Simulation summary

We ran DFT-HSE06 on RbBeH3 in P21/c and found that its calculated energy gap is 5.42 eV.

When (NH4)2NbCl6 in Fm-3m is calculated with r2SCAN+rVV10, the calculated energy gap is 0.27 eV.

We ran DFT-r2SCAN on Sr7SiN6 in Pbcn and found that its calculated energy gap is 1.66 eV.

When CsSr(N3)3 in C2/c is calculated with DFT-HSE06, the calculated energy gap is 5.10 eV.

When Mg3InGaO6 in R3m is calculated with DFT-HSE06, the calculated energy gap is 3.79 eV.

When CaMg2F6 in C2/m is calculated with DFT-r2SCAN, the calculated energy gap is 7.96 eV.

We ran DFT-HSE06 on Cu2SnF8 in C2/m and found that its calculated energy gap is 4.01 eV.

When C2H6NO4RbS2 in P21/c is calculated with r2SCAN+rVV10, the calculated energy gap is 5.97 eV.

We ran DFT-r2SCAN on CaLa2Pd4As4 in Pmmm and found that its calculated energy gap is 0.00 eV.

When Tl4Ce3InS8 in R-3m is calculated with DFT-HSE06, the calculated energy gap is 0.57 eV.

We ran DFT-HSE06 on CuSe3Br in Pmna and found that its calculated energy gap is 1.94 eV. In the lab, CuSe3Br (phase not stated) shows an optical gap of 2.0 eV (single crystal, 298 K, approximate value, spectral reflectance).

When Rb3AuS2 in R-3c is calculated with DFT-HSE06, the calculated energy gap is 3.32 eV.

We ran DFT-HSE06 on Ag2GeO4 in Fddd and found that its calculated energy gap is 1.56 eV.

We ran DFT-HSE06 on CsLi2Sb in Pmmn and found that its calculated energy gap is 1.45 eV.

When C12H12N10O10S2Zn in P-1 is calculated with DFT-HSE06, the calculated energy gap is 4.98 eV.

When Sc2ZrZn2 in P4/mbm is calculated with DFT-r2SCAN, the calculated energy gap is 0.00 eV.

We ran DFT-HSE06 on Cs3Pb2CuF9 in C2/m and found that its calculated energy gap is 3.65 eV.

We ran r2SCAN+rVV10 on CsCuAs in C2/m and found that its calculated energy gap is 0.00 eV.

When Li2DyNpO6 in R-3 is calculated with DFT-r2SCAN (remark: 4f levels left out), the calculated energy gap is 1.42 eV.

When YVNi2Sn2 in Pmn21 is calculated with DFT-HSE06, the calculated energy gap is 0.54 eV.

We ran DFT-r2SCAN on Ca3Ag2Sn3 in Cmcm and found that its calculated energy gap is 0.00 eV.

When SrCu2BS4 in I-42m is calculated with DFT-r2SCAN, the calculated energy gap is 0.00 eV.

We ran DFT-HSE06 on BaPdN in P42/mmc and found that its calculated energy gap is 0.00 eV.

We ran DFT-HSE06 on CuCo3S8 in R-3 and found that its calculated energy gap is 0.00 eV.

When Cs2Ce2MgSe6 in C2/m is calculated with DFT-HSE06, the calculated energy gap is 2.03 eV.

We ran DFT-HSE06 on K2Cr2HAsO10 in P32 and found that its calculated energy gap is 4.39 eV.

When La2NH3 in C2/m is calculated with DFT-HSE06, the calculated energy gap is 2.40 eV.

We ran r2SCAN+rVV10 on K2ZrSnTe4 in P2/m and found that its calculated energy gap is 0.00 eV.

When WAl6Ge in Pm-3 is calculated with DFT-r2SCAN, the calculated energy gap is 0.00 eV.

When Li2CeMgSe4 in P2/m is calculated with DFT-HSE06, the calculated energy gap is 1.67 eV.

We ran DFT-r2SCAN on Mn2Pd8P in Immm and found that its calculated energy gap is 0.00 eV.

We ran DFT-HSE06 on La2CuSiN in P21/m and found that its calculated energy gap is 0.00 eV.